First-principles data

zinc-blende ZnSe (F-43m), In on Zn's site by HSE06 (remark: this method missed its lab check) → most positive thermodynamically stable charge state 1 e, lowest value of q among the stable charge states 0.00 e
diamond cubic Si (Fd-3m), Al on Si's site next to Bi on Si's site, charge 0, atom: Si with 3 Si at 2.34 Å and 1 Al at 2.39 Å, 2.4 Å from the defect by PBEsol ΔSCF on r2SCAN geometries (remark: such values missed their lab check; one k-point can split like atoms by about 0.3 eV; the frozen core may make Si's shifts 10 to 20% too large) → change in silicon 2p binding energy from its perfect-crystal value -0.47 eV
ordered In0.75Al0.25As (P-43m, no. 215), C dopant on an In site (C(In)), alloy with an ordered atomic arrangement by r2SCAN+rVV10 with HSE06 band edges (remark: this method missed its lab check) → most positive thermodynamically stable charge state 1 e, lowest value of q among the stable charge states 0.00 e
gaseous CuCp(CNMe), name: (cyclopentadienyl)(methyl isocyanide)copper by ωB97M-V without VV10//ωB97X-D3(BJ) (remark: not checked against measurements) → static electronic polarizability (αxx + αyy + αzz)/3 17.4 Å3
a-SiO2 (4.1 OH/nm²), reaction O-H* + MoO2Cl2 → O-MoO2Cl* + HCl at a full inhibitor layer of acetic acid (bound by AcOH + OH* → C2H3O2* + H2O; 3.4 per nm²), simulation cell cross-section 1.45 nm² by HSE06-D3(BJ)//r2SCAN+rVV10 (remark: not checked against measurements; one patch of a glass that a learned potential made; the slab has a lower form) → transition-state energy referenced to the reactants at infinite separation 0.68 eV, activation barrier from the adsorbed state 1.48 eV, ΔE_rxn (separated reactants → adsorbed products) -0.02 eV, overall energy change of reaction from isolated reactants to isolated products 0.33 eV
product complex of the gas-phase ligand exchange TaF5 + Al(N(CH3)2)3 → Ta(N(CH3)2)F4 + Al(N(CH3)2)2F, spin-zero state by PBE0-D3(BJ)//ωB97X-D3(BJ) (remark: not checked against measurements) → enthalpy relative to the separated reactants at 298 K -239.9 kJ/mol
Al(C2H5)2 + CoCl2 → Al(C2H5)2Cl + CoCl reaction with all species adsorbed on Al/Co-terminated CoAl(110) by harmonic transition-state theory on RPBE//rev-vdW-DF2 (remark: the saddle has no imaginary mode on a rigid slab; close to its periodic image, so may depend on the cell's size; the saddle is only one stage's, and another may be higher; the barrier may be too low, as DFT didn't follow the whole path; DFT didn't follow the whole path) → log10 of the forward rate coefficient in s⁻¹ per surface site at 200 °C, for unit coverages of the reactants 8.8, log10 of the forward rate coefficient in s⁻¹ per surface site at 300 °C, for unit coverages of the reactants 9.6, log10 of the forward rate coefficient in s⁻¹ per surface site at 400 °C, for unit coverages of the reactants 10.1
4H-SiC (space group P6₃mc) in which B replaces 6.25% of the Si atoms (3.0×10²¹ cm⁻³), periodically repeated neutral dopants, h site coordinated by 4 C, r2SCAN lattice constants of the pristine host, site symmetry 3m, no SOC by r2SCAN (remark: not checked against measurements; another form is close in energy, and other methods may prefer it) → ratio of doped to pristine band group velocity at the Fermi level, with supercell folding corrected for 0.98, Fermi-surface spectral weight of the unfolded band 82 %, B band character at EF 4.1 %, band weight on replaced host atom (undoped, at FS) 1.7 %
intermediate in the aqueous oxidation of the Si-Si bond of SiH2(OH)-SiH2BH3⁻ (a cluster model of boron-doped silicon) by HO2⁻, 3 further explicit waters, etchant at 1 mol/L, multistep oxidation; at this point: adduct by ωB97M-V/SMD//B3LYP-D4 (remark: continuum solvation is poor at so high a charge) → Wiberg bond index (WBI) for the Si-Si bond to the departing group 0.95, net atomic charge of the silicon centre from intrinsic atomic orbitals 0.82 e, q_IAO(leaving Si) 0.26 e
ZB ZnS(110) at a coverage of 1 H2S per top-layer Zn (2/3 as H2S*, 1/3 as SH* + H*), band of the bend of SH bonded to three Zn (mixed with the rock of SH2 bonded to Zn; bend of SH bonded to Zn; 5 modes per cell), supercell cross-section 1.2 nm² by PBEsol (remark: not checked against measurements) → IIR per cell (E ⊥ surface) 1.6 km/mol
Mo/1H-WS2 monolayer with one upper-face S monovacancy (one Mo atom, no substrate) by rev-vdW-DF2 on r2SCAN+rVV10 geometries (remark: not checked against measurements; from below, a trap on the path costs more to leave; assumes that the spin changes freely) → ΔE‡ for downward passage through the sheet, relative to the landing site on the upper face 4.58 eV, penetration barrier from below, relative to the landing site 1.89 eV
bare (110) face of tungsten, reaction Ta(NMe2)5 → Ta(NMe2)4* + NMe2* (Ta(NMe2)5 = pentakis(dimethylamido)tantalum) at a full inhibitor layer of butanethiol (bound by BuSH → C4H9* + S* + ½ H2; 2.7 per nm²), simulation cell cross-section 1.48 nm² by r2SCAN+rVV10 (remark: not checked against measurements; a product has no bond to the surface, and might desorb; the inhibitors move aside, over an unknown barrier) → ΔE_rxn (separated reactants → adsorbed products) 0.14 eV
gaseous AlMe(SiMe3), name: methyl(trimethylsilyl)aluminium by binary-encounter-Bethe (BEB) theory on Hartree-Fock orbitals with an ωB97M-V threshold (remark: not checked against measurements) → total electron-impact ionization cross section at 50 eV 18.7 Å², total electron-impact ionization cross section at 70 eV 19.1 Å², total electron-impact ionization cross section at 100 eV 18.0 Å², total electron-impact ionization cross section at 200 eV 13.6 Å², total electron-impact ionization cross section at 500 eV 7.71 Å², total electron-impact ionization cross section at 1000 eV 4.60 Å²
SiCl2F2* on Si-terminated NbSi2(10-12) by RPBE//rev-vdW-DF2 (remark: the same calculation in rev-vdW-DF2 missed its lab check) → surface binding energy of the adsorbate, Eb (negative if bound) 0.17 eV, E_form using HF, SiH4, HCl and H2 gases as references -3.51 eV
intermetallic Hf2Ni (I4/mcm, no. 140) by r2SCAN → lattice parameter a 6.375 Å, unit-cell edge length c 5.233 Å; vs experimental value: a = 6.405, c = 5.252 Å
aqueous cleavage of the Si-O bond of Si(OH)3-OSi(OH)3 (a cluster model of SiO2) by water (helped by acetic acid), 3 extra explicit H2O, [etchant] = 1 M, associative pathway by r2SCAN-D4/SMD//B3LYP-D4 (remark: this method missed its lab check) → largest free energy barrier at 25 °C measured from the reactants or any preceding minimum 72.6 kJ/mol, base-10 logarithm of the per-bond Eyring rate in s⁻¹ at 25 °C and an etchant concentration of 1 mol L⁻¹ 0.1
CoCp2 adsorbed on hydroxylated monoclinic ZrO2(-111), with 4.5 bridging OH per nm², undissociated, 0.75 molecules/nm² by ωB97M-V//r2SCAN+rVV10 (remark: not checked against measurements) → adsorption energy, negative when adsorption is favourable -0.98 eV
amorphous InGaZnO4 of low density (5.53 g/cm³), In atom (bonded to 5 O at 2.04 to 2.23 Å), defect-free, quenched sample 8 by HSE06 on r2SCAN geometries (remark: such values missed their lab check, which had only other elements; a learned potential made the glass; the sign means little, as η is near 1) → C_Q(¹¹⁵In) 262 MHz
CH3CH2CH3 adsorbed on the Mo(321) surface by rev-vdW-DF2 → zero-point energy change on adsorption (ΔZPE) 0 eV, q_ads (Bader) -0.05 e, Δφ on adsorption at 1.11 nm² per adsorbate -0.77 eV, highest harmonic vibrational frequency of the adsorbate 3004 cm⁻¹
Cd-doped Pbcn HfO2 (9.38 cat.% Cd) with compensating O vacancies on 4.69% of O sites, 0 GPa, Hf29Cd3O61 quasirandom supercell, single configuration by r2SCAN (remark: not checked against measurements) → energy relative to the polar orthorhombic Pca2_1 phase 116.2 meV per formula unit
Pt(111)-supported Al2 cluster, best structure from the search, no reaction with the substrate by RPBE (remark: the same calculation in r2SCAN+rVV10 missed its lab check) → energy per atom to break the cluster up completely into isolated adatoms on the surface -0.05 eV, E_detach (one atom to an isolated adatom) -0.10 eV, E_form per atom (vs. bulk metal) -1.21 eV, per-atom atomisation energy of the adsorbed cluster into gas-phase atoms, leaving the clean slab 4.37 eV
gas-phase reaction Al(N(CH3)2)(C2H5)2 → AlH(N(CH3)2)(C2H5) + C2H4 by r2SCAN+rVV10//PBE0-D3(BJ) (remark: the same calculation in ωB97M-V missed its lab check) → ΔH_rxn at 298 K 124.2 kJ/mol
antipolar orthorhombic (Pbca) HfO2, clamped to the polar phase's (101) plane at +2% biaxial strain, in its own lowest orientation by r2SCAN+rVV10 (remark: not checked against measurements) → ΔE relative to the polar Pca2_1 film -11.9 meV per formula unit
reconstructed, F-bearing fluorinated wurtzite ZnO(10-10) surface with 1.5 HF/nm² adsorbed, 1.34 nm^2 surface supercell by r2SCAN+rVV10 (remark: a rebuilt layer, which a real surface needn't reach) → E_VBM − E_vac for the upper half of the slab -7.39 eV, lowest unoccupied state in the upper half of the slab, referenced to the vacuum level -5.45 eV